Sc3Ag2RhGe3 (Amm2, #38) was studied in HSE (remark: doubtful: the cell and its end members may not have kept one structure), where its energy relative to the composition-weighted average of ScRhGe and ScAgGe in their P-62m forms equals 35.87 meV per atom.